DFT results

Sn ad-cluster of 6 atoms on Si(111) with full H termination, one H to each top Si atom, best structure from the search, no reaction with the substrate
functional: rev-vdW-DF2
remark: the same calculation in r2SCAN+rVV10 missed its lab check; the program warned about an electronic state
per-atom atomization energy of the supported cluster, to free atoms and the bare surface: 2.74 eV